crystal, space group, system, functional, remark, result
gas-phase abstraction W((CH3)3CN)2(N(CH3)2)2 + CH3 → W((CH3)3CN)2(CH3NCH2)(N(CH3)2) + CH4, -, -, ωB97M-V//ωB97X-D3(BJ), this method missed its lab check on activation energies, enthalpy barrier at 298 K with respect to the free reactants on the doublet potential energy surface 32.5 kJ mol⁻¹
a free-standing (100) film of 6 cation layers cut from polar orthorhombic (Pca21) ZrO2, -, "polar axis c, 1×2 cell, bare, doped with 1 Be for Zr and 1 O vacancy per 51 Å² cell, dopants in the outermost cation layer", one-shot HSE06 on r2SCAN+rVV10 orbitals and geometries, not checked against measurements, Be solution energy with wurtzite BeO as the Be source and monoclinic ZrO₂ as the sink 0.331 eV per Be
cubic platinum, Fm3̄m, "B step (close-packed, with a triangular microfacet) on the (111) surface, obtained from the unreconstructed stepped (553) surface with single-layer steps and 10.4 Å terraces", LDA on rescaled PBEsol geometries, such dipoles came out smaller than the few measured ones, dipole moment per step-edge period μ_step (positive for a work function decrease) 0.161 D
amorphous In₃GaZn₂O₈ capped with amorphous Al₂O₃, -, Zn atom (bonded to 4 O at 1.90 to 2.12 Å; 4.5 Å from the defect's centre; 3.6 Å into the amorphous In3GaZn2O8 from the interface) at an O vacancy (charge 0; 1.1 Å into the amorphous In3GaZn2O8 from the interface) in a stack, HSE06 ΔSCF, atoms' shifts narrowly missed their lab check; one small model of the interface; includes a wider rearrangement of the stack; atoms move off their sites, Zn 2p core-level shift (CLS) referenced to the same atom in the defect-free cell -0.09 eV
α-cristobalite SiO2(101) with 4.9 OCH3 per nm², -, "recoil ejection of O from the surface, kick along the outward normal to the O atom, which has 2 O-Si bonds to the surface and lies 3.31 Å below the highest atom, 1.63 nm² cell at 0 K, one trajectory after a recoil of 12.02 eV", r2SCAN molecular dynamics, -, local magnetic moment in the atomic spheres of the O at 4.59 fs 0.00 μB; local magnetic moment in the atomic spheres of the O at 9.95 fs 0.00 μB; local magnetic moment in the atomic spheres of the O at 17.44 fs 0.38 μB; local magnetic moment in the atomic spheres of the O at 26.44 fs 1.17 μB; local magnetic moment in the atomic spheres of the O at 39.94 fs 1.34 μB; local magnetic moment in the atomic spheres of the O at 56.44 fs 1.39 μB
hydroxylated m-ZrO₂(1̄11) slab with 4.5 bridge-bonded OH per nm² of surface, -, "C atom (bonded to 3 H and C; one of 2 alike) of intact adsorbed Ru(EtCp)2, surface coverage 0.75 nm⁻²", r2SCAN ΔSCF on r2SCAN+rVV10 geometries, "its lab check passed, but had no case like this", "C 1s core ionization energy (relative to the vacuum level of the surface with no adsorbate, calibrated using one experimental peak) 289.87 eV"
cubic indium(III) phosphide, F4̄3m, "Au incorporated on the In sublattice, ground-state configuration in each charge state", DFT (r2SCAN), -, "relaxation volume (charge state -2, electron reservoir at the VBM) -6.7 Å^3; Ω_rel for q = -2 with EF at the conduction-band minimum -34.1 Å^3; dE_f/dε_∥ ((001) biaxial strain, tension positive, charge state -2, EF = E_VBM) 26 meV/%; strain derivative of the defect formation energy under uniaxial tension along [110], charge state -2, Fermi level at the VBM 13 meV/%"
diffusive transport of ruthenium along the Σ3[11̄0](111) symmetric tilt GB in iridium (fcc), -, -, RPBE, the same calculation in r2SCAN missed its lab check; not relaxed in its magnetic state, "activation energy difference relative to bulk diffusion, along the easiest direction -0.72 eV; effective boundary activation energy with segregation, Qgb + E_seg, minus the bulk activation energy (lowest-Q direction) -0.75 eV"
sinoite (disilicon dinitride oxide), -, "defect pair of C incorporated on the N sublattice and an O vacancy, ground-state configuration in each charge state", DD-r2SCAN, the supercell may bias an open shell's anisotropy; not checked against measurements, "slope of the defect formation energy versus biaxial strain in the (001) plane (tensile positive) for charge state 0 174 meV/%; dE_f/dε (uniaxial stress ∥ [100], tensile ε > 0, q = 0) 153 meV/%"
"AlEt3 adsorbed on aminated monoclinic HfO2(001), with 3.8 bridging NH2 and 3.8 bridging OH per nm²", -, "coverage 0.95 per nm², intact", r2SCAN+rVV10, "the surface is metastable, as it has a lower form", deformation energy of the surface 0.30 eV; deformation energy of the adsorbate 0.72 eV; interaction energy of adsorbate and substrate frozen in their adsorbed geometries -2.82 eV; non-local dispersion part of the adsorption energy -0.67 eV
the gas-phase silylation WH2Cp2 + SiHCl3 → WH(SiCl3)Cp2 + H2, -, -, transition-state theory with Eckart tunneling on PBE0-D3(BJ)//ωB97X-D3(BJ), not checked against measurements, log10 k_HPL at 100 °C (k in cm³/molecule/s) -35.2; log10 k_HPL at 200 °C (k in cm³/molecule/s) -30.8; log10 k_HPL at 300 °C (k in cm³/molecule/s) -27.8; log10 k_HPL at 400 °C (k in cm³/molecule/s) -25.7
amorphous In-Zn oxide (In:Zn = 1:2), -, "In atom (bonded to 6 O; 3.44 Å from the defect) at an O vacancy (charge +2; the missing O was bonded to 2 In and 2 Zn; nearest metals Zn at 1.7 Å, In at 2.2 Å, In at 2.3 Å, Zn at 2.9 Å and Zn at 3.2 Å)", LAK on r2SCAN geometries, "such values missed their lab check, which had only other elements; a learned potential made the glass", ¹¹⁵In quadrupolar coupling constant C_Q -152 MHz